Calculated properties

Formula & Symmetry & Case & Theory & Remark & Result \\
\hline
surface step Al(CH₃)₃(ads) → Al(CH₃)₂(ads) + CH₃(ads) on Al/Co-terminated CoAl(110) with a preadsorbed CH₃ coverage of 6.6 nm⁻² & - & surface cell area 0.91 nm² & RPBE//rev-vdW-DF2 & the layer rearranges into a higher form than its reference, and a lower one may exist; only an estimate, as no saddle converged; it binds differently on the clean surface; DFT didn't follow the whole path; the clean surface's value is doubtful & energy of the transition state less that on the clean surface, both relative to the gas 3.29 eV \\
Pt substitutional at the W site of freestanding single-layer 2H-WSe₂ & - & - & r²SCAN+rVV10 & such values missed their lab check & transition level above valence band (+1/0) 0.17 eV \\
4H-decorated Si vacancy near the HfO₂/Si(001) interface & - & d = 3.1 Å into Si, interface 1: upper Si(001)/HfO₂ & r²SCAN & one site in one model; includes a wider rearrangement of the stack; its rebonding leaves an atom further out short of a bond; not checked against measurements & passivation reaction energy (negative if exothermic) exchanging atoms with H2 molecules (Fermi level at mid-gap of Si) -2.34 eV \\
In/1H-WSe₂ free-standing monolayer with two adjacent top-face Se monovacancies (one In atom) & - & - & rev-vdW-DF2 on r²SCAN+rVV10 geometries & the same calculation in r2SCAN+rVV10 missed its lab check & energy relative to an adatom on the pristine sheet (at its deepest site) -1.24 eV \\
amorphous In-Ga-Zn oxide (In:Ga:Zn = 1:1:2) & - & O atom (bonded to 1 In, 1 Ga and 1 Zn; 3.65 Å from the defect) at an O vacancy (charge +2; the missing O was bonded to 1 Ga and 3 Zn; nearest metals Zn at 2.1 Å, Zn at 2.3 Å, Ga at 2.9 Å, Zn at 2.9 Å and Zn at 3.4 Å) & LAK on r²SCAN geometries & such values missed their lab check; a learned potential made the glass & quadrupole coupling C_Q of ¹⁷O -4.54 MHz \\
hydroxylated α-cristobalite SiO₂(101) (4.9 OH/nm², single silanols) & - & etch step (*NH)2(*O)SiF + HF(g) + H2O(g) → (*NH)2SiF2 + *OH + H2O(g) (HF breaking the Si-O back bond, with H2O as the proton's relay; NH in place of two of the site's O neighbours), 1.63 nm² surface cell & r²SCAN+rVV10 & - & zero-point correction to the activation barrier (from the adsorbed state) 0.00 eV; zero-point correction to the transition-state energy (relative to the separated reactants) 0.19 eV; zero-point correction to the co-adsorption energy of both molecules before reaction 0.18 eV; zero-point correction to the reaction energy (from the separated reactants to the separated products) 0.09 eV \\
hexagonal Al1 C1 Ta2 & #194 & interstitial niobium (Nbᵢ) & RPBE on r²SCAN geometries & not checked against measurements; it pushes an atom of Al off its site & solution energy (against bulk Nb) 2.72 eV \\
decomposition of surface-bound CH₃CH₂OH to surface-bound CH₃CHOH and H on Mo(110) with 4.5 coadsorbed N(CH₃)₂ per nm² & - & surface cell area 1.12 nm² & harmonic transition-state theory on rev-vdW-DF2 & this method missed its lab check on clean surfaces' barriers; the layer rearranges into a higher form than its reference, and a lower one may exist & log10 of the forward rate constant in s⁻¹ (200 °C) 5.1; log10 of the forward rate constant in s⁻¹ (300 °C) 6.2; log10 of the forward rate constant in s⁻¹ (400 °C) 6.9; log10 of the backward rate constant in s⁻¹ (300 °C, per site at unit coverages) 5.4; log10 of the reaction probability per collision from the gas (300 °C, if the layer doesn't block it) -7.1 \\
outward diffusion of O at the Sc-terminated ScSi(010) surface & - & axes c < a < b, the most weakly bound atom of an adsorbed layer of 5.2 O atoms/nm² (3 per cell), with the others left on the surface, from its most stable site 2.15 to 4.3 Å deep to that up to 2.15 Å deep & BEEF-vdW + harmonic transition-state theory on rescaled rev-vdW-DF2 geometries and vibrations & not checked against measurements; metastable, as a structure with a displaced host atom lies lower; rough, as the saddle is mainly a motion of other atoms; the saddle leads to a state with a displaced host atom & log10 of the rate constant in s⁻¹ (200 °C) 5.1; log10 of the rate constant in s⁻¹ (300 °C) 6.5; log10 of the rate constant in s⁻¹ (400 °C) 7.5 \\
monoclinic HfO2 & P21/c & W on Hf's site next to interstitial H, net spin 2 μB at charge -1 and 1 μB at charge -2, in a metastable form at charge -1 & DD-r²SCAN & - & mass-weighted displacement ΔQ between the charge states (-1/-2) 5.74 amu^½ Å; largest displacement of an atom between the charge states (-1/-2) 0.55 Å \\
h-BN & - & interstitial hydrogen paired with nitrogen-site carbon (Hᵢ–C_N), at the measured lattice, charge -1, spin 1/2, about C3v symmetry, nucleus: N with 3 B at 1.43 to 1.48 Å, 2.3 Å from the atom with the most spin, mean of 3 alike & HSE06 & this charge is never the stable one & principal ¹⁴N hyperfine value (smallest in size) 2.70 MHz; principal ¹⁴N hyperfine value (middle in size) 2.78 MHz; principal ¹⁴N hyperfine value (largest in size) 5.44 MHz; core-polarization part of the isotropic ¹⁴N hyperfine coupling -0.23 MHz \\
zinc-blende GaP & F-43m & Os on Ga's site, charge 0, spin 1/2, about C3v symmetry & DD-PBE0 on HSE06 geometries & - & net spin on all the Ga atoms 0.20 electrons; net spin on all the Os atoms 0.43 electrons; net spin on all the P atoms 0.36 electrons \\
Ru(0001) slab with an ordered (2×2) overlayer of O adatoms in threefold hcp positions (¼ monolayer) & - & surface Ru atom (bonded to 9 Ru, and to N of the adsorbate; 1.2 Å below the adsorbate-free surface's top heavy atom) beside intact adsorbed NH, adsorbed at a surface density of 0.99 × 10¹⁴ per cm² & r²SCAN+rVV10 & - & shortest bond length Ru-Ru 2.59 Å; longest bond length Ru-Ru 2.74 Å; bond length Ru-N (to the adsorbate) 1.99 Å \\
Co & Fm-3m & Mn-N pair (Mn on Co's site and interstitial N), 108-site supercell, 3.96 Å apart, sharing 1 host neighbour, N beside 6 Co & r²SCAN & - & magnetic moment of Mn 3.43 μB; magnetic moment of N 0.04 μB \\
wurtzite BeO & #186 & beryllium-site boron (BBe), spin-polarized, total moment 0 μB at charge state -3 and 1 μB at charge state -4, not the lowest-energy structure but a metastable one at charge state -3 & HISS & the same atoms are lower as another defect; an unsure charge correction & mass-weighted displacement ΔQ between the charge states (-3/-4) 2.10 amu^½ Å; largest displacement of an atom between the charge states (-3/-4) 0.52 Å \\
clean m-ZrO₂(1̄11) & - & surface Zr atom (bonded to 6 O, and to S of the adsorbate; 1.1 Å below the adsorbate-free surface's top heavy atom) beside intact adsorbed BuSH, adsorbed at a surface density of 0.75 × 10¹⁴ per cm² & PBEsol ΔSCF on r²SCAN+rVV10 geometries & its lab check passed, but had no case like this; its calibration, in a metal, may not carry over; at best metastable, as a reacted form is lower; less sure for a transition metal in a compound & core-level Zr 3d5/2 binding energy (from the vacuum level of the adsorbate-free surface, calibrated to one measured line) 186.48 eV \\
InGaZnO₄ in a low-density amorphous state at 4.75 g/cm³ & - & O atom (bonded to 2 In and 1 Zn; 3.96 Å from the defect) at an O vacancy holding one H (charge -1; as H on metal; the missing O was bonded to 2 In, 1 Ga and 1 Zn; nearest metals In at 1.7 Å, Ga at 2.0 Å, In at 2.4 Å, Zn at 2.7 Å and Zn at 3.4 Å) & LAK on r²SCAN geometries & such values missed their lab check; a learned potential made the glass; it may ionize in a larger cell; metals trap two of the electrons, and in HSE06 such forms are almost never as stable as charge +1 & quadrupole coupling C_Q of ¹⁷O 4.34 MHz \\
thulium-doped HfO₂ in the polar Pca2_1 phase, Tm on 12.5% of cation sites with compensating V_O on 3.12% of O sites & - & zero stress, single Hf₂₈Tm₄O₆₂ SQS, homogeneous polarization switching via Pbcm, O ions crossing the cation planes & r²SCAN & the same calculation in r2SCAN+rVV10 missed its lab check; real films switch at far lower fields & intrinsic coercive field from the path's steepest slope (forward) 24.8 MV/cm; intrinsic coercive field from the path's steepest slope (backward) 31.1 MV/cm \\
amorphous oxide with a metal composition of In:Ga:Zn = 1:4:1 & - & In atom (with a share of the trapped electrons; neighbours O at 2.16, 2.17, 2.24 and 2.31 Å; nearest metal Ga at 2.94 Å; 1.8 Å from the defect) at an O vacancy holding one H (charge -1; as H on metal; the missing O was bonded to 1 In and 2 Ga; nearest metals In at 1.8 Å, Ga at 1.8 Å, Ga at 2.4 Å, Ga at 3.2 Å and Ga at 3.3 Å) & r²SCAN ΔSCF & not checked against measurements; a learned potential made the glass; metals trap two of the electrons, and in HSE06 such forms are almost never as stable as charge +1; without the cell's charged background, about 0.2 eV higher per unit of positive charge & core-level In 3d binding-energy shift (relative to its element's mean in the defect-free film) -0.60 eV \\
first transition state in the aqueous cleavage of the Si-Si bond of SiH3-SiH3 (a cluster model of silicon) by F⁻ & - & 4 further explicit waters, etchant at 1 mol/L, associative path; at this point: Si-F forms & B3LYP-D4/C-PCM & - & Si-Si distance (bond to the leaving group) 2.341 Å; magnitude of the imaginary frequency 93 cm-1; Si-F distance (forming bond) 2.265 Å; angle between the forming bond and the bond to the leaving group 84 degrees \\
a-GaZnO (Ga:Zn = 2:1) & - & O atom (neighbours Ga at 1.80 Å (which has 4 O), Ga at 1.85 Å (3 O), Zn at 1.91 Å (4 O); 2.83 Å from the defect) at an O vacancy holding two H (charge 0; as two H on metals; the missing O was bonded to 3 Ga; nearest metals Ga at 1.8 Å, Ga at 2.1 Å, Ga at 2.2 Å, Zn at 3.4 Å and Ga at 3.5 Å) & HSE06 on r²SCAN geometries & such values missed their lab check; a learned potential made the glass & quadrupole coupling C_Q of ¹⁷O 4.78 MHz; field-gradient asymmetry η 0.31 \\
Ge & Fd-3m & Pb on Ge's site at the Lomer edge dislocation, Burgers vector 1/2⟨110⟩, line along ⟨110⟩, glide plane (001), core structure: 5/7 ring, one defect per 16.1 Å of line & HSE06 on r²SCAN geometries & the same calculation in r2SCAN missed its lab check in Si; an electronic state is unsure; the crystal between the cell's cores is strongly sheared & binding energy to the dislocation (positive if they attract, Fermi level 0.05 eV above the valence band) 0.96 eV; binding energy to the dislocation (positive if they attract, Fermi level 0.14 eV above the valence band) 0.96 eV \\
third transition state in the aqueous oxidation of the Si-Si bond of Si(OH)3-Si(GeH3)3 (a cluster model of SiGe) by peracetic acid & - & 3 further explicit waters, etchant at 1 mol/L, multistep oxidation; at this point: Si-O forms, Si-Si breaks, O-O breaks and H transfer & B3LYP-D4/C-PCM & - & Si-Si distance (bond to the leaving group) 2.427 Å; magnitude of the imaginary frequency 425 cm-1 \\
diffusion of the Si self-interstitial along the (114)[1-10] symmetric tilt grain boundary in C11b WSi2 & - & - & r²SCAN & not checked against measurements & segregation energy from the same defect in bulk WSi2 (negative if bound) -3.61 eV \\